Q: What does r²SCAN give for a Ga atom (bonded to 5 O; 3.07 Å from the defect) at interstitial H (charge +1; as a hydroxyl; nearest metals Zn at 2.4 Å, In at 2.7 Å, Zn at 2.9 Å, Ga at 3.0 Å and Zn at 3.0 Å) in amorphous InGaZnO₄ cooled from the melt at 3 K/ps (remark: not checked against measurements; a learned potential made the glass; includes a lasting rearrangement of the glass; without the cell's charged background, about 0.2 eV higher per unit of positive charge; with the core hole its sign may differ)?
A: The initial-state Ga 1s core-level binding energy shift relative to the Ga average in the defect-free film is -0.04 eV and the Ga 1s binding energy shift without final-state effects, relative to the same atom in the absence of the defect is -0.30 eV.